Calculated properties

Calculations on the step HI* + F* → HF* + I* on Ru(0001) with a preadsorbed F coverage of 11.8 nm⁻² (in-plane cell area 1.02 nm²) with harmonic transition-state theory on RPBE//rev-vdW-DF2 (remark: an adsorbed state may be short-lived; the barrier may be far too high, as the top wasn't joined to the reactant; a lower path, on which other bonds change too, may exist; no saddle, as the path falls straight to the products) yield a log10(k_rev/s⁻¹) at 300 °C, per site at unit coverages of -8.9.
With harmonic transition-state theory on RPBE//rev-vdW-DF2, we obtain for the surface reaction CH3OH(ads) + F(ads) → CH3O(ads) + HF(ads) on Ir(100) a log10(k_rev/s⁻¹) at 300 °C, per site at unit coverages of 9.7.